{"formula": "clean Si(001)-2x1", "case": "reaction BH3(g) → BH2* + H* (dissociative adsorption) at facing atoms of two dimer rows (bare Si and bare Si), 2.36 nm² cell", "xc": "r2SCAN+rVV10", "remark": "the path was followed in a higher electronic state", "B-Si bond length of the newly formed bond in the product [Å]": 2.01, "H-Si bond length of the newly formed bond in the product [Å]": 1.49}